* InAlPAs (P3m1, trigonal), -3% [1-100] uniaxial strain: DSH calculated E_gap 2.0 eV
* ScRuGa (P-62m, hexagonal): r2SCAN a 7.130 Å, c 3.312 Å, ρ 7.371 g/cm³, average distance from each atom to its closest neighbor 2.616 Å
* K3Na6As2P (Immm), +3% biaxial strain in the (010) plane: r2SCAN calculated E_gap 1.1 eV
* cadmium tin diarsenide (P-4m2, tetragonal): PBEsol enthalpy of formation -0.1 eV atom⁻¹; vs experiment: CdSnAs2 (I-42d): formation enthalpy -60.7 kJ/mol
* Ca2MgN2 (C2/m): r²SCANh calculated direct gap Eg,dir 1.248 eV
* CdAlAsSe (R3m, rhombohedral): TPSS calculated E_gap 1.2 eV
* Rb2AgNbO4 (I-42m, tetragonal): PBEsol (remark: without LO-TO splitting) highest optical phonon frequency at Γ 789 cm^-1
* Ge3C (R-3m, rhombohedral): BEEF-vdW average DOS within approximately ±0.2 eV of the Fermi level 0.109 states/eV per atom
* KGaTe2 (I-42d, tetragonal): BEEF-vdW (remark: without LO-TO splitting) highest optical phonon frequency at Γ 195 cm^-1
* Mg2SnSiP4 (I-4): HSE06 V/N 23 Å³/atom
* BiSb3O8 (C2, monoclinic), +2% isotropic strain within the (001) plane: PBEsol low-frequency dielectric constant 24
* SrCaCd2 (Fm-3m): HSE06 lowest optical phonon frequency at Γ (imaginary shown as negative) 56.69 cm^-1
* TiNiCuAl (P63mc, hexagonal): PBEsol lowest optical phonon frequency at Γ (imaginary shown as negative) 110.1 cm^-1, phonon resistivity ρph perpendicular to c at room temperature 44.61 μΩ·cm, 300 K lattice-scattering resistivity along c 82.19 μΩ·cm, dimensionless electron–phonon coupling λel-ph 0.323, mean free path of electrons at room temperature 4.326 nm
* CS2 (Cmce), at 1.5 GPa: rVV10 V/N 22 Å³/atom
* NbZn2Ga (P4/mmm, tetragonal): HSE06 average DOS within approximately ±0.2 eV of the Fermi level 0.174 states/eV per atom, mean Fermi velocity ⟨vF⟩ 8.909 10⁵ m/s
* ordered Mg0.5Cd0.5S (I-42d, tetragonal): r2SCAN enthalpy of formation -1.2 eV atom⁻¹
* SbAsS2F2 (Pmn21): r²SCAN+D3(BJ) hole effective mass (harmonic mean over directions) 1.053 m₀
* PdPt2TeS4Se (P1, triclinic): r²SCAN+D3(BJ) V/N 20 Å³/atom
* ordered Mg0.2Zn0.8Se (I-4, tetragonal): r2SCAN effective mass of electrons 0.15 m₀
* YInN2 (Pmn21, orthorhombic): HSE06 calculated E_gap 2.1 eV
* cubic zinc telluride, -1.5% isotropic strain within the (001) plane: PET-MAD-S 1.6 (machine-learned potential) ΔE vs. the undeformed cell 2.729 meV atom⁻¹, ⟨σ∥⟩ (tension positive) -1.009 GPa
* Hf4N2AsSb (P-6m2, hexagonal): mBEEF average DOS within approximately ±0.2 eV of the Fermi level 0.328 states/eV per atom
* HfSn3O8 (Pmmm, orthorhombic): r2SCAN elastic-constant Debye temperature TD 530.8 K
* SnSiGe2 (P3m1): r2SCAN V/N 25 Å³/atom